* bare TiN(100) against amorphous SiO$_{2}$ terminated by 4.1 OH per nm², initial uptake of MoOCl4 after the inhibitor aniline (100 Pa; a full layer wherever it stays), precursor at 10 Pa: transition-state theory on r2SCAN+rVV10 (no better than guessing on published processes) (remark: this method missed its lab check on sticking probabilities; first steps on ideal surfaces, not a film's selectivity; one patch of a glass that a learned potential made; the limits are for a further step that takes 1 s or no time; the slab has a lower form; this approach missed its lab check on selectivity; uptake on TiN(100) is rough) lower limit of log10 of the uptake rate on TiN(100) over that on SiO2 (250 °C) -7.8, lower limit of log10 of the uptake rate on TiN(100) over that on SiO2 (400 °C) -9.3, lower limit of log10 of the uptake rate on TiN(100) over that on SiO2 (550 °C) -10.1, upper limit of log10 of the uptake rate on TiN(100) over that on SiO2 (250 °C) 1.2, upper limit of log10 of the uptake rate on TiN(100) over that on SiO2 (400 °C) 1.7, upper limit of log10 of the uptake rate on TiN(100) over that on SiO2 (550 °C) 1.9